Calculations on a neutral vacant aluminum site (site 3 of 4) in IrAl (P3m1) ((0001)-oriented, in-plane biaxial strain of -3%, supercell size 32 atoms) with r²SCAN yield a density of states within about 0.4 eV of the Fermi level of 0.499 states/eV per atom.

Calculations on Li₂Ga₂SiGe (P4̄m2) with r²SCAN yield a density of states within about 0.4 eV of the Fermi level of 0.028 states/eV per atom.

Calculations on CaCu₅ (P6/mmm) with MS2 yield a density of states within about 0.4 eV of the Fermi level of 0.387 states/eV per atom.

With PBE, we obtain for a substitutional indium impurity at the platinum site (next to 6 Se) in Pt₃S₂Se₄ (P3̄m1) (site fraction 1/12) a density of states within about 0.4 eV of the Fermi level of 0.194 states/eV per atom.

With PBE, we obtain for Sn substituting for Mo in WMoN2 (P63/mmc) (12.5% Sn) a density of states within about 0.4 eV of the Fermi level of 0.424 states/eV per atom.

With PBEsol, we obtain for LiBeIrCu (F-43m) a density of states within about 0.4 eV of the Fermi level of 0.261 states/eV per atom.

With rVV10, we obtain for a substitutional antimony impurity at the silicon site (site 4 of 4) in MoSi₄C₅ (P3m1) (site fraction 1/16) a density of states within about 0.4 eV of the Fermi level of 0.230 states/eV per atom.

With LDA, we obtain for a substitutional rhenium impurity at the tantalum site in TaMoS₄ (P6̄m2) (site fraction 1/4) a density of states within about 0.4 eV of the Fermi level of 0.185 states/eV per atom.

With PBE, we obtain for a substitutional platinum impurity at the nickel site in cubic Laves phase LaNi₂ (site fraction 1/16) a density of states within about 0.4 eV of the Fermi level of 0.697 states/eV per atom.

With r²SCAN, we obtain for A15 Zr3Au (Pm-3n) a density of states within about 0.4 eV of the Fermi level of 0.861 states/eV per atom.

With PBEsol, we obtain for a neutral Ge vacancy in PbGe (F-43m) (32-atom cell) a density of states within about 0.4 eV of the Fermi level of 0.354 states/eV per atom.

With LDA, we obtain for Fe₃Cu (Pm3̄m) a density of states within about 0.4 eV of the Fermi level of 1.026 states/eV per atom, a spin polarisation near the Fermi level of 12.27 % and a largest spin moment on one atom of 1.714 μB.

With AM05, we obtain for skutterudite NiSb₃ a density of states within about 0.4 eV of the Fermi level of 0.523 states/eV per atom.

With r²SCAN, we obtain for SnSi5C4Ge2 (P3m1) a density of states within about 0.4 eV of the Fermi level of 0.114 states/eV per atom.

Calculations on a (101̄0) slab of WN (P6₃mc) (7.5-Å-thick slab) with PBE yield a density of states within about 0.4 eV of the Fermi level of 0.568 states/eV per atom.

With PBEsol, we obtain for Cd substituting for Al (next to 1 Ag and 4 Al) in La2AuAgAl6 (Cmm2) (1 in 18) a density of states within about 0.4 eV of the Fermi level of 0.324 states/eV per atom.

With PBE, we obtain for a nanosheet of TaSn₂S₃Se₃ a density of states within about 0.4 eV of the Fermi level of 0.244 states/eV per atom.

With PBE+U, we obtain for NbHf₃O₈ (C222) (remark: doubtful) a density of states within about 0.4 eV of the Fermi level of 0.330 states/eV per atom.

Calculations on BaGe₂ (Fddd) with LDA yield a density of states within about 0.4 eV of the Fermi level of 0.373 states/eV per atom.

With PBE+D3(BJ), we obtain for marcasite-type CuSe₂ a density of states within about 0.4 eV of the Fermi level of 0.493 states/eV per atom.

With PBE, we obtain for Ta substituting for Hf (site 3 of 4) in Hf4S2Se3Te3 (P3m1) (1 in 12) (remark: doubtful) a density of states within about 0.4 eV of the Fermi level of 0.206 states/eV per atom.

With PBEsol, we obtain for NbP (P-6m2) a density of states within about 0.4 eV of the Fermi level of 0.300 states/eV per atom.

With PBE, we obtain for Nb₂CO (P6̄m2) a density of states within about 0.4 eV of the Fermi level of 0.145 states/eV per atom.

With r²SCAN, we obtain for pyrite-type PdSe₂ a density of states within about 0.4 eV of the Fermi level of 0.535 states/eV per atom.

With PBEsol, we obtain for a neutral vacant hafnium site (next to 3 N) in Hf₄Al₂CN (P3̄m1) (supercell of 32 atoms) a density of states within about 0.4 eV of the Fermi level of 0.346 states/eV per atom.

With LDA, we obtain for NbWS₃Se (P3m1) a density of states within about 0.4 eV of the Fermi level of 0.382 states/eV per atom.

Calculations on NbWCSi (Pmm2) with PBEsol yield a density of states within about 0.4 eV of the Fermi level of 0.438 states/eV per atom.

Calculations on TiW2NiGe8 (Pm) with LAK yield a density of states within about 0.4 eV of the Fermi level of 0.301 states/eV per atom.

Calculations on SrCu4As2 (R-3m) with PBE yield a density of states within about 0.4 eV of the Fermi level of 0.223 states/eV per atom.

With PBE, we obtain for a neutral C vacancy (site 6 of 6) in TaSiC2 (P3m1) (36-atom cell) a density of states within about 0.4 eV of the Fermi level of 0.343 states/eV per atom.

With rev-vdW-DF2, we obtain for a substitutional tin impurity at the titanium site in 1T-TiSe₂ (site fraction 1/9) a density of states within about 0.4 eV of the Fermi level of 0.401 states/eV per atom.

With WC, we obtain for ZrTa₇C₈ (P2/m) a density of states within about 0.4 eV of the Fermi level of 0.318 states/eV per atom.